{"formula": "MgLa", "sg": "P4/nmm", "xc": "PBEsol", "DOS within ~0.2 eV of E_F [states/eV per atom]": 1.178, "direction-averaged Drude plasma frequency [eV]": 4.943, "intraband plasma energy for polarisation parallel to the basal plane [eV]": 5.052, "ħω_p,c [eV]": 4.718, "orientationally averaged ρλ figure of merit [10⁻¹⁶ Ω m²]": 10.80, "in-plane ρ_0 × λ (⊥ c) [10⁻¹⁶ Ω m²]": 10.06}
{"formula": "tetragonal silver indium selenide", "xc": "SevenNet-0 (machine-learned potential)", "Γ-point frequency of the computational cell's topmost phonon branch [1/cm]": 185.8}
{"formula": "Ca2PdNiZn", "sg": "Imm2", "case": "+3% (001) biaxial strain, out-of-plane dimension fixed", "xc": "HSE12s", "calculated band gap [eV]": 0.0}
{"formula": "Fe6AlGe", "sg": "P4/mmm", "xc": "HISS", "remark": "doubtful: it relaxed to a cell whose proportions differ from the given one's by over 8%", "V/N [Å^3/atom]": 13}
{"formula": "YScCu2O2S2", "sg": "P4mm", "xc": "r²SCAN+D3(BJ)-ATM", "calculated lowest direct bandgap [eV]": 1.884}
{"formula": "CsK3GaI5", "sg": "P1", "xc": "PBEsol", "V/N [Å^3/atom]": 44}
{"formula": "BaSn2S3", "sg": "P-3m1", "xc": "WC", "hole effective mass m_h* harmonically averaged over directions [mₑ]": 0.376}
{"formula": "TaNiSi", "sg": "C2/m", "xc": "HSE06", "calculated band gap [eV]": 0.0}